We ran DFT-r2SCAN on Cd7 Li2 Pt3 in #164 and found that its width of the hyperbolic range of photon energy is 0.00 eV, its chroma C* is 23, its lightness L* is 86, its redness a* is 8, its yellowness b* is 22 and its least plasma energy over polarisations is 6.85 eV. When Ag2MgHfS4 in P2/m is calculated with r2SCAN+rVV10, the magnetic moment is 0.00 μB/atom. We ran DFT-HSE06 on Li3 Sb2 Y1 in #164 and found that its calculated band gap is 0.14 eV. We ran DFT-r2SCAN on Ba6 Bi1 Sn2 in #189 and found that its magnetic moment is 0.10 μB/atom. When Cd1 Rb1 Sb1 in #129 is calculated with r2SCAN+rVV10, the volume is 33.5 Å³/atom. We ran phonons alone in PBEsol, at 300 K on Ca1 Ge1 H1 Rh1 in #129 and found that its mean free path of electrons at 300 K is 13.3 nm. We ran DFT-HSE06 on As1 P1 S3 in #5 and found that its calculated least direct gap is 2.71 eV. When montroydite (HgO) in #62 is calculated with r2SCAN+rVV10, the calculated least direct gap is 1.87 eV.